DFT results

Compound, System, Method, Remark, Oxygen-17 quadrupolar coupling C_Q [MHz]
amorphous InGaZnO4 with a low mass density of 5.53 g cm⁻³, "O atom (bonded to 3 Ga at 1.84 to 1.95 Å), quenched sample no. 1, free of defects", LAK on r2SCAN geometries, such values missed their lab check; a learned potential made the glass, 5.67